Computed values

compound	space group	case	theory	result
cubic Ni3Zn	Pm-3m, #221	-	r2SCAN	largest atomic magnetic moment 0.54 μB; saturation magnetization 0.39 T; magnitude of the spin polarization at the Fermi level 57 %; magnetic energy difference ΔE = E_other − EFM (lowest-energy other order) 49 meV per magnetic atom
monoclinic KCaVO4	P21/c, #14	temperature: 300	r2SCAN	maximum directional lattice thermal conductivity at room temperature from the Boltzmann transport equation with r2SCAN 1.12 W/m·K; average LTC at room temperature excluding isotope scattering, from r2SCAN Boltzmann transport calculations 0.90 W/m·K; r2SCAN BTE 4ph share of heat-carrying phonon scattering at room temperature 25.2 %; phonon MFP at 50% of cumulative κL at room temperature from the Boltzmann transport equation with r2SCAN 4.0 nm; phononic thermal conductivity κph parallel to the crystallographic a axis at room temperature from the BTE at the r2SCAN level 1.12 W/m·K; lattice thermal conductivity along the b axis at room temperature (BTE, r2SCAN) 0.73 W/m·K
Sn2Sb	P-3m1	-	r2SCAN+rVV10, from the Fermi surface	mean free-carrier plasma frequency ωpl 8.88 eV
orthorhombic BaSe2	C2221, #20	temperature: 300	r2SCAN+rVV10	maximum directional lattice thermal conductivity at room temperature from the Boltzmann transport equation with r2SCAN 1.52 W/m·K; average LTC at room temperature excluding isotope scattering, from r2SCAN Boltzmann transport calculations 1.33 W/m·K; r2SCAN BTE 4ph share of heat-carrying phonon scattering at room temperature 11.3 %; phonon MFP at 50% of cumulative κL at room temperature from the Boltzmann transport equation with r2SCAN 15.1 nm; phononic thermal conductivity κph parallel to the crystallographic a axis at room temperature from the BTE at the r2SCAN level 1.19 W/m·K; lattice thermal conductivity along the b axis at room temperature (BTE, r2SCAN) 1.26 W/m·K